First-principles data

According to DFT (LDA), SiGe (Ama2) has a lowest optical phonon at the zone centre (negative if imaginary) of 65.43 cm⁻¹.

At the rigid-ion Morse (force field) level, MgNi2O3 (P-3m1) (-3% biaxial strain in the (0001) plane) shows a lowest optical phonon at the zone centre (negative if imaginary) of 160.3 cm⁻¹.

According to SevenNet-l3i5+D3(BJ) (machine-learned potential), HfSSe (P2_1/m) has a lowest optical phonon at the zone centre (negative if imaginary) of 59.27 cm⁻¹.

At the PET-OMat-S (machine-learned potential) level, GeBiGaSe4 (I-4m2) shows a lowest optical phonon at the zone centre (negative if imaginary) of -118.7 cm⁻¹.

According to CHGNet 0.3.0 (machine-learned potential), CsCl-type LaHg (Pm-3m) (+3% biaxial strain in the (001) plane) has a lowest optical phonon at the zone centre (negative if imaginary) of 55.57 cm⁻¹.

At the DFT (PBEsol) level, Zr2PtAg (P4/mmm) shows a lowest optical phonon at the zone centre (negative if imaginary) of 63.93 cm⁻¹.

According to DFT (PBEsol), ordered Mg0.75Zn0.25 (Pm-3m) has a lowest optical phonon at the zone centre (negative if imaginary) of 120.5 cm⁻¹.

According to rev-vdW-DF2, PtSiCSn (R3m) (at 4 GPa) has a lowest optical phonon at the zone centre (negative if imaginary) of 89.12 cm⁻¹.

At the PET-OMat-S (machine-learned potential) level, In2CoF4 (I4/mmm) shows a lowest optical phonon at the zone centre (negative if imaginary) of -58.77 cm⁻¹.

At the GFN1-xTB (tight binding) level, graphite (C) (P63/mmc) (-2.4% biaxial strain in the (0001) plane, other dimensions held) shows a lowest optical phonon at the zone centre (negative if imaginary) of 21.50 cm⁻¹.

At the SCAN level, YScN2 (P4/mmm) shows a lowest optical phonon at the zone centre (negative if imaginary) of -142.9 cm⁻¹.

According to rev-vdW-DF2, InB2N3 (R-3c) has a lowest optical phonon at the zone centre (negative if imaginary) of -30.58 cm⁻¹.

At the WC level, wurtzite AlAs (P6_3mc) shows a lowest optical phonon at the zone centre (negative if imaginary) of 67.75 cm⁻¹.

According to DFT (PBE), CuBiO3 (R-3c) has a lowest optical phonon at the zone centre (negative if imaginary) of 54.16 cm⁻¹.

At the DFT (r2SCAN) level, PtSb (P63/mmc) (on the lattice of PtBi) shows a lowest optical phonon at the zone centre (negative if imaginary) of 14.04 cm⁻¹.

At the DFT (PBEsol) level, CdTi4P4S (I4/mmm) shows a lowest optical phonon at the zone centre (negative if imaginary) of -73.18 cm⁻¹.

At the SevenNet-l3i5 (machine-learned potential) level, CsRbTiCl6 (F-43m) shows a lowest optical phonon at the zone centre (negative if imaginary) of 31.82 cm⁻¹.

At the PET-OMat-S (machine-learned potential) level, MnSnTa2O8 (C2/m) shows a lowest optical phonon at the zone centre (negative if imaginary) of 84.45 cm⁻¹.

According to SevenNet-0 (machine-learned potential), Hf2Ti3NbN6 (Cm) has a lowest optical phonon at the zone centre (negative if imaginary) of 84.19 cm⁻¹.

According to SevenNet-0 (machine-learned potential), Sn2CSi5 (P-42m) has a lowest optical phonon at the zone centre (negative if imaginary) of 54.88 cm⁻¹.

According to DFT (LDA), ordered InP0.25As0.5Sb0.25 (Pmm2) has a lowest optical phonon at the zone centre (negative if imaginary) of 40.91 cm⁻¹.

At the DFT (PBEsol) level, ordered Hf0.25Ti0.75O2 (Immm) (remark: doubtful) shows a lowest optical phonon at the zone centre (negative if imaginary) of -76.16 cm⁻¹.

At the PET-OMAD-S (machine-learned potential) level, Cu7Ga (P2/m) shows a lowest optical phonon at the zone centre (negative if imaginary) of 71.85 cm⁻¹.

According to DFT (LDA), ordered Sc0.5Ga0.5N (R-3m) (on the lattice of ScAlN2) has a lowest optical phonon at the zone centre (negative if imaginary) of 162.4 cm⁻¹.

At the SevenNet-0 (machine-learned potential) level, ordered GaTe0.25Se0.25S0.5 (Fmm2) shows a lowest optical phonon at the zone centre (negative if imaginary) of -72.33 cm⁻¹.

According to MACE-MPA-0 (machine-learned potential), Zr2HfN3 (P-3m1) has a lowest optical phonon at the zone centre (negative if imaginary) of 94.72 cm⁻¹.

According to CHGNet 0.3.0 (machine-learned potential), LiMg (P-6m2) (+0.75% biaxial strain in the (10-10) plane) has a lowest optical phonon at the zone centre (negative if imaginary) of 111.0 cm⁻¹.

According to DFT (PBEsol), Ga5AlP6 (C222) (-2.4% biaxial strain in the (001) plane) has a lowest optical phonon at the zone centre (negative if imaginary) of 92.81 cm⁻¹, a mean electronic relative permittivity of 10.14 and a long-wavelength refractive index (mean over directions) of 3.184.

According to CHGNet 0.3.0+D3(BJ) (machine-learned potential), MgAgP (Pnma) (-1.5% biaxial strain in the (001) plane) has a lowest optical phonon at the zone centre (negative if imaginary) of 37.01 cm⁻¹.

At the SevenNet-0 (machine-learned potential) level, KLaCd2O4 (P4/mmm) shows a lowest optical phonon at the zone centre (negative if imaginary) of -97.74 cm⁻¹.

At the CHGNet 0.3.0 (machine-learned potential) level, LiMg7 (P-6m2) (+0.5% biaxial strain in the (0001) plane) shows a lowest optical phonon at the zone centre (negative if imaginary) of 72.19 cm⁻¹.

According to PET-OMat-S (machine-learned potential), Ag3Cu3Al2 (Pm) has a lowest optical phonon at the zone centre (negative if imaginary) of 68.12 cm⁻¹.